Calculated properties

r²SCAN with HSE06 band edges gives silver in an interstitial position (Agᵢ) in ZnSe (remark: a lower state may be missing) a max. stable charge state q of 1 e and a minimum stable charge state of 0.00 e.

r²SCAN with HSE06 band edges predicts that palladium in an interstitial position (Pdᵢ) in ferroelectric NbLiO₃ (remark: a lower state may be missing; a further charge may be stable; the guest may have taken a host atom's site) has a max. stable charge state q of 4 e and a minimum stable charge state of 0.00 e.